Calculated properties

## Co5Ni3 in Cmmm
DFT (LDA) results
density of states within about 0.2 eV of the Fermi energy: 1.147 states/eV per atom
spin polarization near the Fermi level: -70.06 %
largest local spin magnetic moment μ_spin: 1.607 Bohr magnetons

## Au2CuSn4 in R-3m
HISS results
remark: doubtful: the k-mesh, or the interpolation on it, may be too coarse
density of states within about 0.2 eV of the Fermi energy: 0.333 states/eV per atom

## In4AlN3As2 in Cm, +2% uniaxial strain along [010], other dimensions held
r2SCAN+D3(BJ) results
density of states within about 0.2 eV of the Fermi energy: 0.057 states/eV per atom

## LaCu2Ga2 in P4/nmm, on the lattice of SrCu2Ga2
AM05+U+SOC results
density of states within about 0.2 eV of the Fermi energy: 0.666 states/eV per atom

## GeSi2C2 in R3m, lattice fixed to that of SnSi2C2
rev-vdW-DF2 results
density of states within about 0.2 eV of the Fermi energy: 0.126 states/eV per atom

## WMoRuNi in Pmm2, uniaxial strain ∥ [010]: +1.6%
AM05 results
density of states within about 0.2 eV of the Fermi energy: 0.961 states/eV per atom
⟨vF⟩: 3.507 10⁵ m/s
strain energy per atom: 4.281 meV atom⁻¹
uniaxial tensile stress (negative in compression): 6.175 GPa

## Sr2InBi5 in I4/mmm, started as Fmmm
BLYP results
density of states within about 0.2 eV of the Fermi energy: 0.613 states/eV per atom
ΔE (vs. I4/mmm phase): 0.00 meV atom⁻¹

## rock-salt zirconium mononitride
SCAN results
density of states within about 0.2 eV of the Fermi energy: 0.320 states/eV per atom
⟨vF⟩: 10.53 10⁵ m/s

## Mn5Co in P-62m
DFT-PBEsol results
density of states within about 0.2 eV of the Fermi energy: 1.208 states/eV per atom

## Pd3AgCu2Au2 in R3m
WC results
density of states within about 0.2 eV of the Fermi energy: 0.360 states/eV per atom

## TiNb4 in C2/m, uniaxial [100] strain of +1.6%, laterally clamped
TASK results
density of states within about 0.2 eV of the Fermi energy: 1.218 states/eV per atom

## NbW2CN2 in Amm2, uniaxial strain ∥ [100]: -2%
SCAN results
density of states within about 0.2 eV of the Fermi energy: 0.300 states/eV per atom

## Y2WMoSi2C in Cm
DFT-PBEsol results
density of states within about 0.2 eV of the Fermi energy: 0.263 states/eV per atom

## PdAu2Fe4 in Cmmm
DFT-r2SCAN results
density of states within about 0.2 eV of the Fermi energy: 0.697 states/eV per atom
spin polarization near the Fermi level: -64.20 %
largest local spin magnetic moment μ_spin: 2.932 Bohr magnetons

## B19 MoRh, (100) biaxial strain, ε = +1%
vdW-DF3-opt2 results
density of states within about 0.2 eV of the Fermi energy: 0.839 states/eV per atom
⟨vF⟩: 4.801 10⁵ m/s

## Ag2NiAu in P4/mmm, P = 4.5 GPa
MVS results
remark: doubtful: the average over energy may be far from the value at the Fermi level itself, and can even change the other way
density of states within about 0.2 eV of the Fermi energy: 0.570 states/eV per atom

## KAuF4 (potassium tetrafluoroaurate(III)) in P4/mmm
SG4 results
density of states within about 0.2 eV of the Fermi energy: 0.159 states/eV per atom

## SrAuAl2Ge in I4mm, P = 1 GPa
DFT-HSE06 results
density of states within about 0.2 eV of the Fermi energy: 0.200 states/eV per atom

## HfCoNiSi3 in R3m, +1.5% biaxial strain in the (0001) plane
DFT-PBEsol results
density of states within about 0.2 eV of the Fermi energy: 0.373 states/eV per atom
strain energy per atom: 5.111 meV atom⁻¹
mean in-plane stress (negative in compression): 3.832 GPa

## LiZrPdIn in P4/nmm
LAK results
density of states within about 0.2 eV of the Fermi energy: 0.300 states/eV per atom

## SrMoS3 in Pm-3m, P = 3 GPa
DFT-r2SCAN results
density of states within about 0.2 eV of the Fermi energy: 0.479 states/eV per atom

## CdAg4As2 in R-3m
vdW-DF-cx results
density of states within about 0.2 eV of the Fermi energy: 0.206 states/eV per atom

## Hf3Si5Ge in C2, lattice fixed to that of Ti3Si5Ge
DFT-HSE06 results
density of states within about 0.2 eV of the Fermi energy: 0.265 states/eV per atom

## ordered Sn0.5Ge1.5Pb3 in I-4m2, (001) biaxial strain, ε = -3%
BLYP results
density of states within about 0.2 eV of the Fermi energy: 0.172 states/eV per atom

## SnGe2C in P3m1
mBEEF results
density of states within about 0.2 eV of the Fermi energy: 0.287 states/eV per atom

## Cu3BS4 in I-42m
DFT (LDA) results
density of states within about 0.2 eV of the Fermi energy: 0.605 states/eV per atom

## MoMnGe in P-62m
mBEEF results
density of states within about 0.2 eV of the Fermi energy: 0.888 states/eV per atom
spin polarization near the Fermi level: -13.85 %
largest local spin magnetic moment μ_spin: 3.243 Bohr magnetons

## FePtSi in P6_3/mmc
rev-vdW-DF2 results
density of states within about 0.2 eV of the Fermi energy: 0.924 states/eV per atom
spin polarization near the Fermi level: -63.16 %
largest local spin magnetic moment μ_spin: 2.393 Bohr magnetons

## HfZr2Ag in P4/mmm, (110) biaxial strain, ε = +2%
DFT-HSE06 results
density of states within about 0.2 eV of the Fermi energy: 0.578 states/eV per atom
⟨vF⟩: 3.211 10⁵ m/s

## Hf2Zr2CN3 in P3m1
r2SCAN+rVV10 results
density of states within about 0.2 eV of the Fermi energy: 0.245 states/eV per atom

## TiS2 (titanium(IV) sulfide) in P6_3/mmc
MS-PBEl results
density of states within about 0.2 eV of the Fermi energy: 0.188 states/eV per atom

## Mn2RuGaN in P4/mmm
DFT-PBEsol results
density of states within about 0.2 eV of the Fermi energy: 0.694 states/eV per atom
spin polarization near the Fermi level: -21.31 %
largest local spin magnetic moment μ_spin: 1.359 Bohr magnetons